Simulation summary

Task: estimate the HSE06 result for a neutral O monovacancy in Rb4IrO4 (I4/m) (36-site supercell) (remark: not the ground state).
Answer: calculated occupied-unoccupied gap 0.412 eV, net magnetic moment of the simulation cell (spin only) 8 μ_B and maximum spin magnetic moment on a single atom 1.435 μ_B

Q: What does r2SCAN+D3(BJ)+SOC give for a neutral native Hf interstitial in HfTa2Pt2S10 (P-1) (30-atom supercell, referenced to the pure elements) (remark: doubtful: it includes the strain energy of another functional's geometry)?
A: The defect formation energy is -2.67 eV.

Q: What does r2SCAN give for Al5Sb3Se3 (Pmm2)?
A: The lattice parameter a is 4.169 angstrom, the unit-cell edge length b is 12.47 angstrom, the unit-cell edge length c is 6.024 angstrom, the volumetric mass density is 3.908 g/cm3, the mean nearest-neighbour distance is 2.472 angstrom and the average distance from Al to its 4 nearest neighbors is 2.567 angstrom.

Task: estimate the LDA result for the NiCu3 (001) surface (Pmmn) (4.3 Å thick film).
Answer: near-Fermi-level density of states (DOS, window half-width ≈ 0.2 eV) 0.583 states/eV per atom

Task: estimate the AM05 result for the La3Co (001) surface (Pnma) (16.2 Å thick film) (remark: doubtful: it includes the strain energy of another functional's geometry).
Answer: surface energy per unit area 1.12 J/m2

Task: estimate the PBEsol result for the La3Pd2Ag (11-20) surface (R-3c) (7.7 Å thick film) (remark: doubtful: the cells may differ in a second way, such as a distortion that only some of them made, so their differences needn't come from the stated change).
Answer: work function φ 2.90 eV

Q: What does HSE06 give for the (010) surface of Ru2PtAl3 (Cmmm) (12.6 Å film)?
A: The work function φ is 4.87 eV.

Task: estimate the MVS result for a neutral Hf-on-P antisite in HfPd2P2 (P-3m1) (30-atom cell).
Answer: near-Fermi-level density of states (DOS, window half-width ≈ 0.4 eV) 0.462 states/eV per atom

Task: estimate the LDA result for the Ba2SnBi2 (100) surface (P4/mbm) (12.6 Å thick film) (remark: doubtful: it includes the strain energy of another functional's geometry).
Answer: surface energy per unit area 0.56 J/m2

Q: What does HISS give for O-site S (site 2 of 7) in BaCdP2O7 (P-1) (1 of 28 replaced)?
A: The calculated largest E_g near the Fermi energy is 5.931 eV and the calculated occupied-unoccupied gap is 5.931 eV.

Task: estimate the HSE06 result for Cu4In2Al2S6TeSe (P1).
Answer: formation enthalpy -0.72 eV per atom

Task: estimate the PBEsol result for a (101)-cut slab of TaAu (around 12 Å thick, {111} surface in the parent cubic setting, substitutional Nb on the outermost Ta sites).
Answer: work function φ 4.61 eV

Task: estimate the PBEsol+SOC result for LaCu2P2 (P4/nmm).
Answer: near-Fermi-level density of states (DOS, window half-width ≈ 0.2 eV) 0.200 states/eV per atom

Q: What does PBEsol give for Nb3Ge (Cmcm)?
A: The near-Fermi-level density of states (DOS, window half-width ≈ 0.4 eV) is 0.683 states/eV per atom and the ω_max(Γ) of the simulation cell is 259.0 cm⁻¹.

Q: What does HSE06 give for CdAlSbSe (R3m)?
A: The calculated direct band gap is 1.230 eV and the reciprocal of the direction-averaged inverse hole effective mass is 0.215 m_e.

In experiments on bulk HfS2 (C6), the band gap is 1.96 eV (indirect).
Q: What does LDA give for a sheet of HfS2 (R-3m) (1 layer)?
A: The calculated band gap E_g is 0.98 eV.

Task: estimate the mBEEF result for a neutral O monovacancy (next to 3 Mg and 1 Sn) in Mg3ZnSn2O8 (Imm2) (28-atom supercell, referenced to the pure elements) (remark: doubtful: it includes the strain energy of another functional's geometry).
Answer: defect formation energy 5.19 eV

Task: estimate the mBEEF result for ScRh4Ga3 (Pmmm).
Answer: near-Fermi-level density of states (DOS, window half-width ≈ 0.4 eV) 0.290 states/eV per atom

Task: estimate the HISS result for Y3Pd2Mg (P4/mmm).
Answer: near-Fermi-level density of states (DOS, window half-width ≈ 0.4 eV) 0.546 states/eV per atom

Q: What does r2SCAN give for As-site Si in Al6N5As (R3) (1 of 4 replaced)?
A: The lattice parameter a is 5.651 angstrom, the unit-cell edge length c is 15.62 angstrom, the avg. dopant–NN distance (4 neighbors) is 2.297 angstrom and the per-atom volume change ΔV/V_0 is 0.052 %.

Task: estimate the r2SCAN result for ZrAu2Ga (Fm-3m).
Answer: near-Fermi-level density of states (DOS, window half-width ≈ 0.4 eV) 0.332 states/eV per atom

Task: estimate the PBEsol result for Ga substituting for In in CsCl-type RhIn (Pm-3m) (1 in 16).
Answer: ΔE_sub -0.26 eV

Task: estimate the r2SCAN result for Ga-site Cu in Ba3Ga2Si4 (C2/m) (1 of 6 replaced).
Answer: near-Fermi-level density of states (DOS, window half-width ≈ 0.4 eV) 0.388 states/eV per atom

Q: What does PBEsol give for a neutral Ti-on-Al antisite defect in Ti3Nb2Al2C3 (R-3m) (40-atom supercell, referenced to the pure elements)?
A: The defect formation energy is 1.21 eV.

Task: estimate the vdW-DF3-opt1 result for a neutral Mo monovacancy in TaNb2Mo2Si10 (Fmmm) (45-atom supercell, referenced to the pure elements) (remark: doubtful: it includes the strain energy of another functional's geometry).
Answer: defect formation energy 4.62 eV

Task: estimate the HSE12 result for the CoSnF6 (10-10) surface (R-3) (4.5 Å thick film).
Answer: magnetization M 0.38 μB per atom

Task: estimate the DD-RSH-CAM result for Bi2O2Se (I4/mmm).
Answer: calculated largest E_g near the Fermi energy 1.039 eV and calculated occupied-unoccupied gap 1.039 eV

Q: What does HSE06 give for the (110) surface of Ta5Pt (C2/m) (12.7 Å film)?
A: The near-Fermi-level density of states (DOS, window half-width ≈ 0.2 eV) is 0.539 states/eV per atom.

Q: What does PBEsol+DMFT give for the Fe2CuAl3 (110) surface (P4/mmm) (6.1 Å thick film)?
A: The highest long-lived on-site d-electron moment in the paramagnetic (PM) phase is 1.208 μ_B, the largest instantaneous d-shell magnetic moment is 2.006 μ_B and the QP mass enhancement is 2.381.

Task: estimate the HSEsol result for a (010)-cut slab of Ba3Cu2O5 (roughly 8 angstroms thick, using the ordered phase's crystallographic axes, outermost barium atoms replaced by calcium).
Answer: calculated band gap E_g 1.12 eV

Task: estimate the EAM (force field) result for Fe2Pd8Au (C2/m) (remark: without LO-TO splitting).
Answer: highest-frequency Γ mode without LO–TO splitting 213 cm⁻¹

Q: What does r2SCAN give for Zr substituting for Nb (3-fold site) in HfNb2WC3 (R3m) (1 in 14)?
A: The near-Fermi-level density of states (DOS, window half-width ≈ 0.4 eV) is 0.355 states/eV per atom.